Calculated properties

slab model of the orthorhombic Pca21 ZrO<sub>2</sub> (001) surface (free-standing, 6 cation layers), polar axis: c, cell area: 27 Å², H<sub>2</sub>O uptake: 4 per face per cell, face labels: as-cut polarization
functional: LDA on r²SCAN+rVV10 geometries
remark: not checked against measurements; the film left that phase as it relaxed, and what it became depends on the search; some molecules are loosely bound and turn easily; sensitive to the arrangement of H
vacuum level difference between the polar faces (positive minus negative): -1.55 eV

free-standing wurtzite (P6_3mc) AlN(0001) slab with 10 cation layers, 2×2 surface unit cell, area 33 Å², 3 F⁻ added to the positively charged face and an equal number of H⁺ to the negatively charged face
functional: r²SCAN on r²SCAN+rVV10 geometries
remark: not checked against measurements; sensitive to the arrangement of H
vacuum level difference between the polar faces (positive minus negative): 6.52 eV

slab model of the orthorhombic Pca21 Hf<sub>0.5</sub>Zr<sub>0.5</sub>O<sub>2</sub> (011) surface (free-standing, 8 cation layers), polarization along the c axis, alternating Hf/Zr layers, coverage of 3 H<sub>2</sub>O per 37 Å² on each surface
functional: r²SCAN on r²SCAN+rVV10 geometries
remark: not checked against measurements; sensitive to the arrangement of H
vacuum level difference between the polar faces (positive minus negative): -2.30 eV

Pmn21-HfO<sub>2</sub> (polar orthorhombic) as a freestanding (101) slab 6 cation layers thick, indexed using lattice constants 3.4 × 5.1 × 3.8 Å, F⁻ addition at the (+) surface and O-to-F exchange at the (−) surface, 1 of each per lateral cell of 26 Å²
functional: HSE06 on r²SCAN+rVV10 geometries
remark: not checked against measurements; it may have no barrier to the lower form; only metastable
vacuum level difference between the polar faces (positive minus negative): 0.09 eV